Computed values

crystal  symmetry  case  functional  remark  result
intermetallic Pd2Ag2Al  I4/mmm, tetragonal  neutral Pd monovacancy, 25-atom simulation cell, with respect to the elemental phases  SCAN+rVV10  doubtful: it includes the strain energy of another functional's geometry  formation energy 2.0 eV
ordered Sn0.5Ge1.5C3  R3m, rhombohedral  -  rVV10  -  average volume per atom 12 Å^3/atom
InSiTe3  P-31m, trigonal  -  rev-vdW-DF2  -  average volume per atom 31 Å^3/atom
In4AlN5  I-4m2  (100) surface, 6.9 Å film  SCAN  doubtful: it includes the strain energy of another functional's geometry  surface energy 1.6 J/m²